Simulation summary

Compound, Symmetry, Theory, Remark, Result
alpha-cobaltous sulfate, -, r2SCAN+U, -, unsigned quadrupole coupling constant (QCC) of S 1.37 MHz; highest zero-field quadrupole resonance frequency of the S nuclei 0.699 MHz
CSc4Si2, C2/m, r2SCAN, "metallic, and in good metals electrons carry most of the heat", bulk-to-shear modulus ratio 1.58; longitudinal elastic wave velocity (vl) 7.48 km s⁻¹; sound velocity vT (shear mode) 4.38 km s⁻¹; average sound velocity 4.86 km s⁻¹; TD 558 K; minimum phonon thermal conductivity 1.3 W/m·K
AlRuSc2, P4/mmm, r2SCAN, -, density of states at the Fermi level 0.41 per eV per atom
TiNbMoMn, F-43m, r2SCAN, -, Im ε_inter at ħω = 3 eV 21; Im ε_inter at ħω = 5 eV 14
La4In3Ga, Pmm2, r2SCAN, -, Js 0.025 T; DOS spin polarization at EF 28 %
As2CuLa2O2Rh, P-4m2, r2SCAN, -, Re εr at 633 nm wavelength 7.2; imaginary relative permittivity (2nk) at 633 nm 4.9
Cs4F12Hg3K, Im-3m, r2SCAN, -, occupation n_5p per Cs atom 6.0; centre of gravity of the occupied Cs 5p states with respect to the Fermi energy -6.18 eV; occupation n_3p per K atom 6.0; centre of gravity of the occupied K 3p states with respect to the Fermi energy -10.89 eV; occupation n_5d per Hg atom 9.8; centre of gravity of the occupied Hg 5d states with respect to the Fermi energy -4.64 eV
YZn3, Cmcm, r2SCAN, -, hyperbolic spectral bandwidth Δ(ħω) 0.00 eV; interband ε2 averaged over 800–2500 nm 36
Gd2O2OsP2Ru, P-4m2, r2SCAN, -, Im ε_inter at ħω = 3 eV 7.9; Im ε_inter at ħω = 5 eV 3.7
Y6Bi3Sb2Te, C2/m, r2SCAN+rVV10, -, intraband plasma frequency 2.94 eV; root mean square (RMS) electron velocity on the Fermi surface 7.07 ×10⁵ m/s; ρ0λ product 41.4 ×10⁻¹⁶ Ω m²; lowest plasma frequency ωp 2.60 eV; maximum plasma energy ħω_p 3.13 eV; ρ × λ (best axis) 37.1 ×10⁻¹⁶ Ω m²
GaGeTe3Tl, Cmcm, r2SCAN+rVV10, -, reflectivity for light of wavelength 450 nm 57 %; reflectivity for light of wavelength 550 nm 51 %; reflectivity for light of wavelength 633 nm 50 %; reflectivity for light of wavelength 650 nm 50 %
strontium trisulfide (SrS3), Aea2, r2SCAN+rVV10, elastically unstable, single-crystal elastic constant C44 -11.2 GPa; single-crystal elastic constant C55 7.3 GPa; single-crystal elastic constant C66 25.5 GPa